DFT results

With DFT-PBEsol, we obtain for the band of the symmetric stretch of H bonded to two Si (one mode per cell) at the reacting site after the step Si2H6(g) → Si2H5* + H* (at the two atoms of one dimer (bare Si and bare Ge)) on clean 2×1-reconstructed Si(001) surface (in-plane cell area of 2.4 nm²) (remark: not checked against measurements; the product may have lower forms) an infrared band strength per cell for out-of-plane polarisation of 12 km/mol.
With DFT-PBEsol, we obtain for the band of the bend of OH bonded to Si (mixed with the Si-O stretch of OH bonded to Si; the 3rd highest in wavenumber of 3 such; 2 modes per cell) at the reacting site after the step O-H* + SiMe3Cl → O-SiMe3* + HCl on OH-terminated amorphous SiO2 (4.1 OH nm⁻²) (in-plane cell area of 1.5 nm²) (remark: not checked against measurements; one small patch, and a learned potential made the glass; the product may have lower forms) an infrared band strength per cell for out-of-plane polarisation of 77 km/mol.